* ordered Hf₀.₅Ti₀.₅Si₂ in F222: optB88-vdW (remark: doubtful: it includes the strain energy of another functional's geometry) energy of mixing from TiSi2 and HfSi2 in the Fddd structure 23.98 meV/atom